{"formula": "In12Ga3Si2N13", "sg": "P1", "case": "close pair", "xc": "DFT-PBEsol", "defect pairing energy (negative when pairing is favourable) [eV]": -2.746}
{"formula": "InGeI3", "sg": "Cmcm", "case": "neutral indium vacancy, 30-atom cell", "xc": "AM05", "calculated largest eigenvalue gap in the neighborhood of the Fermi level [eV]": 1.572, "calculated ε(lowest unoccupied) − ε(highest occupied) [eV]": 0.000}
{"formula": "Na2BiInSe4", "sg": "P2/m", "case": "lead-for-sodium substitution (site 2 of 2), 8.33% Pb", "xc": "r2SCAN+rVV10", "calculated largest eigenvalue gap in the neighborhood of the Fermi level [eV]": 0.782, "calculated ε(lowest unoccupied) − ε(highest occupied) [eV]": 0.000}
{"formula": "Mo3S5Te", "sg": "Cm", "xc": "rVV10", "electron effective mass [m_0]": 0.71}
{"formula": "InGa3TeSe2S", "sg": "Pm", "xc": "rev-vdW-DF2", "E_f [eV/atom]": -0.48}
{"formula": "MgZrCo4", "sg": "F-43m", "case": "neutral Co vacancy, 24-atom cell", "xc": "vdW-DF2", "density of states N(E) averaged over approximately EF ± 0.4 eV [states/eV per atom]": 1.188, "spin polarization P close to the Fermi level [%]": -38.42, "highest spin magnetic moment among all atomic sites [Bohr magnetons]": 0.941}
{"formula": "Mn2Ga3(1 0 0)", "sg": "P4/m", "case": "9.0 Å film", "xc": "DFT-HSE06", "density of states N(E) averaged over approximately EF ± 0.2 eV [states/eV per atom]": 0.329, "spin polarization P close to the Fermi level [%]": -20.92, "highest spin magnetic moment among all atomic sites [Bohr magnetons]": 4.237}
{"formula": "ZrIr2Pt", "sg": "P4/mmm", "case": "neutral Ir vacancy, 32-atom cell, from the pure elements", "xc": "DFT-PBEsol", "ΔEf [eV]": 2.40}
{"formula": "Mn2Fe3Pt3Ni8", "sg": "Pm", "case": "Mo substituting for Mn (next to 1 Fe, 1 Mn, 8 Ni and 2 Pt), 1 in 4", "xc": "DFT-r2SCAN", "substitutional energy [eV]": 1.17}
{"formula": "W2TiVO8(0 1 0)", "sg": "Imm2", "case": "10.1 Å film", "xc": "DFT-PBEsol", "remark": "doubtful", "electron work function [eV]": 4.63}
{"formula": "CaAu2Zn5", "sg": "Immm", "xc": "HISS", "density of states N(E) averaged over approximately EF ± 0.2 eV [states/eV per atom]": 0.321}
{"formula": "ZrNiGe", "sg": "P4/nmm", "case": "(001) surface, 12.8 Å film", "xc": "HSEsol", "density of states N(E) averaged over approximately EF ± 0.2 eV [states/eV per atom]": 0.215}